[DFT (PBEsol)] Mo3SeS5, point defect Br(S) (site 1 of 3) in a sheet, 5% Br (remark: doubtful): work function = 4.0 eV